Simulation summary

| crystal | symmetry | system | functional | remark | result | measured |
|---|---|---|---|---|---|---|
| PtNiGeSi | Pm | ε_biax = +3% in the (001) plane | PET-OMat-S (machine-learned potential) | - | atomic volume 15 Å^3/atom | - |
| Fe3SeTe2 | P4mm | under uniaxial strain of +1.5% in the [100] direction | PBE+D3(BJ) | - | atomic volume 19 Å^3/atom | - |
| B6PSb5 | P3m1 | - | TPSS | - | enthalpy of formation 0.3 eV atom⁻¹ | - |
| monoclinic Fe3Se4 | - | FM spin arrangement | DFT (PBEsol) | - | magnetic moment 0.6 μ_B/atom | Fe3Se4 (ordered NiAs type, C2/m): saturation moment per atom 0.0986 μB |
| Mg3ZnO4 | Pm-3m | under uniaxial strain of -3% in the [111] direction | DFT (PBE) | - | computed bandgap 2.2 eV | - |
| InTe | - | sheet | DFT (PBE) | - | in-plane ⟨Y2D⟩ 39.89 N/m | - |
| rock-salt LiBr | Fm-3m | at 1 GPa | PBE+D3(BJ) | doubtful | hole effective mass mh* harmonically averaged over directions 0.973 m_e | - |
| Al3PAs2 | I-4m2 | under uniaxial strain of +3.6% in the [001] direction | DFT (PBE) | without LO-TO splitting | highest Γ-point phonon frequency 416 cm-1 | - |
| MgCdS2 | R3m | (10-10) in-plane biaxial strain of +3%, no out-of-plane cell relaxation | DFT (PBEsol) | - | average nearest-neighbor distance ⟨dNN⟩ 2.513 angstrom; minimum first-shell coordination distance d_min of Cd 2.552 angstrom; maximum distance from Cd to its first-shell neighbors 2.576 angstrom | - |
| BiSc2InN4 | P4/mmm | - | DFT (PBEsol) | - | electronic density of states near the Fermi level (within about 0.2 eV) 0.135 states/eV per atom | - |
| MoCo | R-3m | ε_biax = -0.75% in the (0001) plane | EAM (force field) | - | E_strained − E_unstrained 1.203 meV atom⁻¹; average in-plane normal stress (+ tensile, − compressive) -1.878 GPa | - |
| zinc-blende BeS | F-43m | - | PBEsol+D3(BJ)-ATM | - | relative permittivity εr (electronic contribution, averaged over directions) 5.425; orientationally averaged refractive index in the long-wavelength limit 2.329; birefringence n∥ − n⊥ relative to the optic axis 0.000 | - |